## α-quartz SiO2 (P3121), (0001) surface, 7.3 Å film
DFT (PBE) results
mean NN distance: 1.590 Å
vertical distance between the film's topmost and bottommost nuclei: 6.642 Å
shortest interatomic contact: 1.523 Å

## alpha-NaN3, (100) slab, 17.7 Å thick
DFT (PBEsol) results
mean NN distance: 1.503 Å
vertical distance between the film's topmost and bottommost nuclei: 15.62 Å
shortest interatomic contact: 1.176 Å

## CrVP2 (Imm2), (010) surface, 7.9 Å film
DFT (PBE) results
remark: doubtful
mean NN distance: 2.314 Å
vertical distance between the film's topmost and bottommost nuclei: 6.426 Å
shortest interatomic contact: 2.244 Å

## Ru2Rh (Cmcm), (001) slab, 4.3 Å thick
DFT (PBEsol) results
mean NN distance: 2.514 Å
vertical distance between the film's topmost and bottommost nuclei: 2.147 Å
shortest interatomic contact: 2.480 Å